Calculated properties

Li<sub>3</sub>BiCuO<sub>5</sub> (P-1, No. 2) by r2SCAN meta-GGA → largest atomic moment 0.66 μB, magnetisation 0.00 T, lead of parallel spins over the best other order -3 meV per magnetic atom
Na<sub>2</sub>AgF<sub>4</sub> (P2<sub>1</sub>/c, No. 14) by r2SCAN meta-GGA (remark: the magnetic order is undecided) → largest atomic moment 0.57 μB, magnetisation 0.11 T, lead of parallel spins over the best other order 0.1 meV per magnetic atom
NaCe(CO<sub>3</sub>)<sub>2</sub> (Pmc2<sub>1</sub>, No. 26) by r2SCAN meta-GGA (remark: the magnetic order is undecided) → largest atomic moment 0.96 μB, magnetisation 0.10 T, lead of parallel spins over the best other order 0.0 meV per magnetic atom
TlFeF<sub>6</sub> (R-3, No. 148) by PBE0 → largest atomic moment 4.13 μB, magnetisation 0.00 T, lead of parallel spins over the best other order -10 meV per magnetic atom